With GGA-PBEsol, we obtain for VIr<sub>2</sub>Si<sub>3</sub> (R3m) a formation energy of -0.6 eV/atom.

Calculations on BaAg<sub>2</sub>ZnSi (Imm2) with PET-OMat-S (machine-learned potential) yield a formation energy of -0.2 eV/atom.